Calculated properties

| Formula | System | Theory | Remark | Result |
|---|---|---|---|---|
| uncovered β-Si3N4(0001) | reaction HfCl4 → HfCl3* + Cl* (dissociative adsorption), periodic surface cell, 1.50 nm² | r2SCAN+rVV10 | other bonds change too; the saddle covers only a later part of the step | transition-state Bader charge of the reacting Si atom 2.96 e; transition-state Bader charge of the reacting N atom -2.20 e; transition-state Bader charge of the reacting Hf atom 2.52 e; transition-state Bader charge of the reacting Cl atom -0.64 e |
| α-cristobalite SiO2 cut along the (101) plane and hydroxylated to 4.9 Q³ Si–OH groups per nm² | etch step (*O)3SiH + HF(g) → (*O)2SiHF + *OH (HF breaking the Si-O back bond), supercell cross-section 1.63 nm² | r2SCAN+rVV10 | charges from the smooth valence density | transition-state Bader charge q of the reacting silicon atom 3.10 e; transition-state Bader charge q of the reacting oxygen atom -1.56 e; transition-state Bader charge q of the reacting fluorine atom -0.81 e; transition-state Bader charge q of the reacting hydrogen atom 0.70 e |